{"compound": "Si dangling bond (three Si back bonds) near the interface of La-doped HfO2/SiO2/Si(001)", "system": "0.7 Å into the Si from interface 4, the lower (001) face of Si against SiO2", "method": "HSE06 hybrid DFT", "remark": "one site in one model; this method failed its lab check", "defect level for the vertical transition from charge 0 to -1, measured from the silicon valence band edge [eV]": 1.25, "Franck-Condon shift in the final state of the 0 → -1 charge transition [eV]": 0.21, "defect level for the vertical transition from charge -1 to 0, measured from the silicon valence band edge [eV]": 0.70, "Franck-Condon shift in the final state of the -1 → 0 charge transition [eV]": 0.35, "offset ΔQ of the potential energy minima in the configuration coordinate diagram, 0/-1 [amu^½ Å]": 2.6}